Computed values

* the Σ13 (510)[001] symmetric tilt grain boundary in rock-salt MgO: DFT-r2SCAN smallest Mg-Mg interatomic spacing 2.80 Å, shortest Mg-O distance 1.92 Å, smallest O-O interatomic spacing 2.80 Å
* amorphous Al2O3 with 7.2 OH/nm², reaction O-H* + B2H6 → O-B2H5* + H2, cell footprint 1.11 nm², gas pressure set to 10 Pa: transition-state theory on HSE06-D3(BJ)//r²SCAN+rVV10 (remark: r2SCAN+rVV10 missed its lab check on sticking probabilities; a higher saddle may lie on the way; one patch of a glass that a learned potential made; other bonds change too; the slab has a lower form) log10 of the reverse rate constant in s⁻¹ at 250 °C 0.4, log10 of the reaction probability per surface collision at 250 °C -6.5
* Si-site Co at the commensurate B20 CoSi(001)/TiN(111) heterointerface, N-terminated on the TiN side, substituting on the most open Si site, one antisite atom per 1.15 nm², matched at 6:15 surface cells, rotated by 0°, TiN strained by 1.5% and -2.4%: DFT-r2SCAN (remark: not checked against measurements; an idealized interface, with no sites tried inside the TiN; the host has moments that may be an artifact; the interface was relaxed in a higher electronic state) segregation energy E_seg (zero: solute substituting in bulk CoSi, negative: bound) -0.63 eV
* CCHCC adsorbed on the W (110) facet: r²SCAN+rVV10//rev-vdW-DF2 (remark: the same calculation in rev-vdW-DF2 missed its lab check) ΔE_form (ref. CH4(g) and H2(g)) 3.60 eV
* ordered Hf0.5Zr0.5O2 (space group Pc), substitutional Ga on the Hf site, μ_tot(q = -2) = 1 μB, μ_tot(q = -3) = 0 μB: DFT-r2SCAN (remark: one charge is never the lowest (negative U); the same atoms are lower as another defect) mass-weighted lattice relaxation ΔQ between the -2 and -3 charge states 5.02 amu^½ Å, maximum atomic displacement between charge states -2 and -3 0.44 Å
* InGaZnO4 (space group P2/m), interstitial O adjacent to substitutional Hf on the In site, Ga and Zn ordered in rows, charge 0, spin 1/2, on the In site with 6 O at a mean 2.19 Å, about Cs symmetry, nucleus: O with 1 O at 2.02 Å, 1 Zn at 2.07 Å, 1 Hf at 2.08 Å and 1 In at 2.08 Å, part of the defect and with the most spin, mean of 2 alike: r²SCAN on HSE06 geometries (remark: this charge is never the stable one) quadrupolar coupling constant χ of oxygen-17 -5.09 MHz, Voronoi spin population of the atom 0.475 electrons
* S_i within the layer of freestanding monolayer MoS2 (2H phase) under a biaxial tensile strain of 2%: DFT-HSE06 (remark: the same atoms are lower as another defect; such values missed their lab check) double donor level (2+/+) above E_v -0.14 eV, double donor level (2+/+) below E_c 1.89 eV, Fermi-level position of the +2/+1 charge-state transition, with the vacuum level as zero -6.42 eV, donor level (+/0) above E_v 0.47 eV, donor ionization energy (+/0) 1.28 eV, Fermi-level position of the +1/0 charge-state transition, with the vacuum level as zero -5.81 eV
* amorphous ternary oxide containing indium and zinc in a mole ratio of 1 to 1, O atom (bonded to 3 In and 1 Zn at 2.11 to 2.45 Å), no defects, quench #2: DFT-r2SCAN (remark: such values missed their lab check; a learned potential made the glass; the sign means little, as η is near 1) ¹⁷O quadrupole coupling constant (C_Q) 3.38 MHz, asymmetry parameter of the nuclear quadrupole interaction 0.90
* gas-phase reaction Li(dmap) + H2O → Li(OH) + Hdmap, dmap: 1-dimethylamino-2-propoxo: r²SCAN-D4//PBE0-D3(BJ) (remark: not checked against measurements; the saddle lies below the separated products; the reactants first form a complex; the barrier from the reactants' complex may be much higher) H_TS − ΣH(separated reactants) at 298 K, one step -94.4 kJ/mol
* shorted metal-ferroelectric-metal structure of Pca2_1 Hf0.5Zr0.5O2(111) with Ru(0001) as top and bottom electrodes, 6 cation planes thick, ordered alloy, hcp Ru strained to fit the film, abrupt single-domain model, polarization counted from cubic fluorite, with 1/2 O removed and 1/2 N added for each outermost cation at its top interface, polarized toward the top interface: r²SCAN+rVV10 (remark: not checked against measurements) zero-field out-of-plane polarisation of the structure at the film centre, referenced to the cubic fluorite phase 30.2 μC cm⁻², D-field in the middle of the film 29.7 μC cm⁻², mid-film strain along the film normal, referenced to bulk with identical in-plane lattice constants 0.1 %, average out-of-plane polar displacement of cations relative to anions in the bulk 0.17 Å
* breaking of the Si-O bond in a cluster model of SiO2, Si(OSiH3)3-OSiH3, on reaction with H3PO4 in the aqueous phase, 3 additional explicit water molecules, 1 M etchant, associative mechanism: r²SCAN-D4/SMD//B3LYP-D4 (remark: this method missed its lab check; the change with temperature is unreliable) base-10 logarithm of the per-bond Eyring rate in s⁻¹ at 80 °C and an etchant concentration of 1 mol L⁻¹ -0.4, base-10 logarithm of the per-bond Eyring rate in s⁻¹ at 160 °C and an etchant concentration of 1 mol L⁻¹ -0.2
* zinc-blende SiGe (space group F-43m), W on Si's site, an ordered alloy, net spin 2 μB at charge 0 and 1 μB at charge -1: DFT-HSE06 (remark: the same atoms are lower as another defect; the spin is unsure; such barriers missed their lab check, and real ones can be far lower) classical barrier for electron capture at charge state 0 (configuration-coordinate diagram) 0.00 eV, Marcus barrier for conduction-band electron capture by the 0 charge state 0.00 eV